First-principles data

β-trisilicon tetranitride, nearest-neighbor C_Si–C_Si pair, charge -2, Cs symmetry, local vibrational mode: the 3rd highest of 3 found about its light atoms, in a phonon gap by HSE06 at r2SCAN's lattice (remark: its lab check passed, but had no case like this; further local modes may be missing; may lie within the host's longitudinal optical band) → harmonic mode frequency ω (84-site supercell, Brillouin zone sampled at one point) 769 cm⁻¹
Si(001)-2x1 with a chemisorbed H layer, band of the rock of BH2 bonded to two Si (one mode per cell) at the reacting site after the step BH3(g) + H* → BH2* + H2(g) (at a surface Si atom), simulation cell of 2.4 nm² by PBEsol (remark: the product may have lower forms) → harmonic wavenumber 515 cm⁻¹
hafnon (hafnium(IV) silicate), P_Si center, charge +1, D2d symmetry, local vibrational mode: the only one by HSE06 at r2SCAN's lattice (remark: its lab check passed, but had no case like this; may lie within the host's longitudinal optical band) → harmonic wavenumber 1148 cm⁻¹
Cu2O (space group Pn-3m), N on O's site next to N on O's site, charge -1, D2d symmetry, local vibrational mode: the 2nd highest of 3, 2-fold degenerate by PBEsol at r2SCAN's lattice (remark: its lab check passed, but had no case like this) → harmonic wavenumber 698 cm⁻¹
gaseous InCl2Br, name: bromodichloroindium by ωB97X-D3(BJ) → ω_harm (mode 1 of 6, numbered by increasing wavenumber) 76 cm⁻¹, ω_harm (mode 2 of 6, numbered by increasing wavenumber) 90 cm⁻¹, ω_harm (mode 3 of 6, numbered by increasing wavenumber) 97 cm⁻¹, ω_harm (mode 4 of 6, numbered by increasing wavenumber) 275 cm⁻¹, ω_harm (mode 5 of 6, numbered by increasing wavenumber) 389 cm⁻¹, ω_harm (mode 6 of 6, numbered by increasing wavenumber) 411 cm⁻¹
AlN(10-10) with 1 ML NH2 atop surface Al and 1 ML H atop surface N (one per site), band of the Al-N stretch of NH2 bonded to Al (mixed with the motion of the slab's own bonds; one mode per cell), simulation cell of 0.9 nm² by r2SCAN+rVV10 → harmonic wavenumber 766 cm⁻¹
corundum (aluminium oxide), nearest-neighbor C_Al–Cl_O pair, charge +2, C1 symmetry, local vibrational mode: the 2nd highest of 3 by RPBE at r2SCAN's lattice (remark: its lab check passed, but had no case like this) → harmonic wavenumber 1414 cm⁻¹
wurtzite GaN (space group P63mc), Fe on Ga's site next to P on N's site, charge +1, C3v symmetry, local vibrational mode: the 2nd highest of 2, 2-fold degenerate, in a phonon gap by PBEsol at r2SCAN's lattice (remark: its lab check passed, but had no case like this) → harmonic wavenumber 398 cm⁻¹
gaseous VOF2⁺, singlet, cation of: difluorooxovanadium by ωB97X-D3(BJ) → ω_harm (mode 1 of 6, numbered by increasing wavenumber) 172 cm⁻¹, ω_harm (mode 2 of 6, numbered by increasing wavenumber) 277 cm⁻¹, ω_harm (mode 3 of 6, numbered by increasing wavenumber) 341 cm⁻¹, ω_harm (mode 4 of 6, numbered by increasing wavenumber) 844 cm⁻¹, ω_harm (mode 5 of 6, numbered by increasing wavenumber) 926 cm⁻¹, ω_harm (mode 6 of 6, numbered by increasing wavenumber) 1248 cm⁻¹
OH-terminated α-cristobalite SiO2(101) with 4.9 single Si-OH groups per nm², band of the bend of OH bonded to Si (the higher in wavenumber of 2 such; one mode per cell) at the reacting site after the step O-SiH3* + H2O → O-SiH2(OH)* + H2 (earlier: SiH3(NiPr2) binds at O-H and loses NiPr2 as HNiPr2), simulation cell of 1.6 nm² by PBEsol (remark: such values missed their lab check in r2SCAN+rVV10; the product may have lower forms) → harmonic wavenumber 1122 cm⁻¹
clean Ru(0001) surface, band of the bend of CH bonded to two C and Ru (mixed with the bend of NH bonded to C and Ru; the 3rd highest in wavenumber of 7 such; one mode per cell) at the reacting site after the step aniline → NHPh* + H* (aniline dissociates at a bond to H), simulation cell of 1.0 nm² by rev-vdW-DF2 (remark: such values missed their lab check in r2SCAN+rVV10; the product may have lower forms) → harmonic wavenumber 1257 cm⁻¹
gaseous ZnHF, name: fluorohydridozinc by ωB97X-D3(BJ) → ω_harm (mode 1 of 4, numbered by increasing wavenumber) 472 cm⁻¹, ω_harm (mode 2 of 4, numbered by increasing wavenumber) 476 cm⁻¹, ω_harm (mode 3 of 4, numbered by increasing wavenumber) 661 cm⁻¹, ω_harm (mode 4 of 4, numbered by increasing wavenumber) 2032 cm⁻¹
orthorhombic hafnium dioxide (space group Pca21), nearest-neighbor V_Hf–H_i pair, charge -3, C1 symmetry, local vibrational mode: the highest of 2, mainly a stretch of O-H by r2SCAN → harmonic wavenumber 3704 cm⁻¹, harmonic wavenumber with deuterium substituted for the hydrogen atom of the defect 2697 cm⁻¹, harmonic frequency ω with an O atom 0.97 Å away from the defect's H labeled as ¹⁸O instead of ¹⁶O 3692 cm⁻¹
zinc-blende gallium monophosphide (space group F-43m), P_i center, charge +1, Cs symmetry, local vibrational mode: the 3rd highest of 6 found about its light atoms by r2SCAN (remark: further local modes may be missing) → harmonic wavenumber 433 cm⁻¹, harmonic mode frequency ω (64-site supercell, Brillouin zone sampled at one point) 430 cm⁻¹
gaseous HOCl⁺, doublet, cation of: hypochlorous acid by ωB97X-D3(BJ) → ω_harm (mode 1 of 3, numbered by increasing wavenumber) 991 cm⁻¹, ω_harm (mode 2 of 3, numbered by increasing wavenumber) 1275 cm⁻¹, ω_harm (mode 3 of 3, numbered by increasing wavenumber) 3516 cm⁻¹
clean Si0.25Ge0.75(001)-2×1, band of the rock of SiH3 bonded to Si (2 modes per cell) at the reacting site after the step Si2H6(g) → Si2H5* + H* (at the two atoms of one dimer (bare Si and bare Si)), simulation cell of 2.5 nm² by rev-vdW-DF2 (remark: the product may have lower forms) → intensity-weighted band center in the harmonic approximation 492 cm⁻¹
zinc-blende SiGe (space group F-43m), P on Ge's site next to interstitial H, an ordered alloy, charge 0, C3v symmetry, local vibrational mode: the 2nd highest of 4, a bend or wag of H across its bond to Si, 2-fold degenerate by HSE06 at r2SCAN's lattice → harmonic mode frequency ω (64-site supercell, Brillouin zone sampled at one point) 804 cm⁻¹
4H-carborundum, nearest-neighbor C_i–C_i pair, 4H polytype, charge +2, Cs symmetry, local vibrational mode: the 2nd highest of 4 by r2SCAN → harmonic wavenumber 1386 cm⁻¹, harmonic wavenumber for ¹²C → ¹³C isotopic substitution at both C sites of the defect 1361 cm⁻¹
monoclinic indium gallium zinc oxide (space group P2/m), nearest-neighbor Al_Ga–V_O pair, Ga and Zn ordered in rows, charge +2, C1 symmetry, local vibrational mode: the highest of 4, mainly a stretch of O-Al by RPBE at r2SCAN's lattice (remark: its lab check passed, but had no case like this; the structure may be metastable in r2SCAN) → harmonic wavenumber 785 cm⁻¹
gaseous MnF2, name: manganese difluoride by ωB97X-D3(BJ) → ω_harm (mode 1 of 4, numbered by increasing wavenumber) 126 cm⁻¹, ω_harm (mode 2 of 4, numbered by increasing wavenumber) 127 cm⁻¹, ω_harm (mode 3 of 4, numbered by increasing wavenumber) 576 cm⁻¹, ω_harm (mode 4 of 4, numbered by increasing wavenumber) 722 cm⁻¹
ZB ZnS(110) at a coverage of 1 H2S per top-layer Zn (2/3 as H2S*, 1/3 as SH* + H*), band of the bend of SH bonded to Zn (mixed with the bend of SH bonded to three Zn; one mode per cell), simulation cell of 1.2 nm² by PBEsol → harmonic wavenumber 541 cm⁻¹
Ge(100)-(2×1), with one H on each dimer atom, band of the Ge-H stretch of GeH bonded to three Ge (2 modes per cell) at the reacting site after the step Ge-H* + MoO2Cl2 → Ge-MoO2Cl* + HCl, 1.3 nm² cell by r2SCAN+rVV10 (remark: the product may have lower forms) → intensity-weighted band center in the harmonic approximation 2087 cm⁻¹, anharmonic vibrational frequency in the Morse approximation 2007 cm⁻¹, harmonic vibrational frequency upon H-to-D isotopic substitution 1486 cm⁻¹
gaseous TeCl3⁻, singlet, anion of: tellurium trichloride by ωB97X-D3(BJ) → ω_harm (mode 1 of 6, numbered by increasing wavenumber) 88 cm⁻¹, ω_harm (mode 2 of 6, numbered by increasing wavenumber) 110 cm⁻¹, ω_harm (mode 3 of 6, numbered by increasing wavenumber) 141 cm⁻¹, ω_harm (mode 4 of 6, numbered by increasing wavenumber) 233 cm⁻¹, ω_harm (mode 5 of 6, numbered by increasing wavenumber) 261 cm⁻¹, ω_harm (mode 6 of 6, numbered by increasing wavenumber) 371 cm⁻¹
gaseous RuS3, name: ruthenium trisulfide by ωB97X-D3(BJ) → ω_harm (mode 1 of 6, numbered by increasing wavenumber) 96 cm⁻¹, ω_harm (mode 2 of 6, numbered by increasing wavenumber) 176 cm⁻¹, ω_harm (mode 3 of 6, numbered by increasing wavenumber) 176 cm⁻¹, ω_harm (mode 4 of 6, numbered by increasing wavenumber) 563 cm⁻¹, ω_harm (mode 5 of 6, numbered by increasing wavenumber) 619 cm⁻¹, ω_harm (mode 6 of 6, numbered by increasing wavenumber) 619 cm⁻¹